Calculated properties

reaction Ru(dmbd)(CO)* → Ru(CO)* + dmbd* on Ru(10-15), dmbd: 2,3-dimethylbutadiene; rev-vdW-DF2 (remark: this method puts whole depositions too far uphill); reaction energy with each species adsorbed separately: -0.27 eV
loss of one H atom from adsorbed CCHCHCHCHCC to the Mo(110) surface, leaving CCHCHCCHCC* and H*; RPBE//rev-vdW-DF2 (remark: not checked against measurements); reaction energy with each species adsorbed separately: -0.26 eV
TaF* + NH$_3$* formation from Ta(NH$_3$)F* on the (10$\bar{1}$1) plane of ε-TaN with a terminating N layer; r2SCAN+rVV10//rev-vdW-DF2 (remark: this method puts whole depositions too far uphill); reaction energy with each species adsorbed separately: -0.37 eV
a-SiO$_2$ (4.1 OH/nm²), reaction O-H* + Mo(PhEt)2 → O-Mo(PhEt)(PhEt·H)* (Mo(PhEt)2 = bis(ethylbenzene)molybdenum) at a full inhibitor layer of (dimethylamino)trimethylsilane (bound by SiMe3(NMe2) + H* → SiC3H9* + C2H7N; 2.8 per nm²), 1.45 nm² supercell; optB88-vdW//r2SCAN+rVV10 (remark: not checked against measurements; a spectator ligand has slipped on or left its metal; one patch of a glass that a learned potential made; the slab has a lower form); energy change of reaction from isolated reactants to adsorbed products: 2.13 eV
the reaction SiHF3* → SiF3* + H* on Ir(111); optB88-vdW//rev-vdW-DF2 (remark: not checked against measurements); reaction energy with each species adsorbed separately: -1.44 eV
elementary step SiCl$_3$* → SiCl$_2$* + Cl* on the Si-terminated (011) surface of PtSi (axes b < a < c); r2SCAN+rVV10//rev-vdW-DF2 (remark: not checked against measurements); reaction energy with each species adsorbed separately: -0.33 eV
loss of one H atom from adsorbed CHCHCO to the Rh(111) surface, leaving CCHCO* and H*; RPBE//rev-vdW-DF2 (remark: not checked against measurements); reaction energy with each species adsorbed separately: 0.02 eV